| Formula | System | Functional | Remark | Result |
|---|---|---|---|---|
| N_O near the a-Al<sub>2</sub>O<sub>3</sub>/a-InGaZn<sub>4</sub>O<sub>7</sub> interface | at a depth of 0.3 Å in amorphous Al<sub>2</sub>O<sub>3</sub> from interface 1, with 1 Al, 1 Ga and 2 Zn nearest neighbors | TASK | one site in one model; the glass itself may hold the carrier; not converged with the cell's size; the same calculation in HSE06 missed its lab check | transition level above valence band of amorphous InGaZn4O7 (+1/-1) 0.32 eV |
| reaction Ru(Me-amd)* → Ru* + Me-amd* on Ru(10-15) precovered with 13.3 O per nm² | 1.35 nm² cell, Me-amd: N,N'-dimethylacetamidinate | RPBE//rev-vdW-DF2 | the layer rearranges into a higher form than its reference, and a lower one may exist; the search may have missed a lower arrangement of the layer; no saddle, and the path may rise further | energy of the proposed path's top above the separately adsorbed products 0.01 eV |
| otherwise H-covered Ge(111) | reaction Br* + H* → HBr(g) (recombinative desorption) at two neighbouring top atoms (Ge-Br and Sn-H), 1.25 nm² cell | r2SCAN+rVV10 | this method missed its lab check on barriers; no saddle was found | activation barrier 2.16 eV |
| monoclinic gallium oxide | complex formed by Mg at the Ga position and Ge at the Ga position, charge +1, spin 1/2, on the Ga site with 4 O at a mean 1.84 Å and the Ga site with 6 O at a mean 2.00 Å, about C1 symmetry, nucleus: Mg with 6 O at 1.99 to 2.11 Å, part of the defect, 2.1 Å from the atom with the most spin | PBEsol on HSE06 geometries | the isotropic part lacks core polarization | isotropic ²⁵Mg hyperfine coupling a 1.46 MHz; axial ²⁵Mg hyperfine coupling b (A∥ = a + 2b) -0.16 MHz |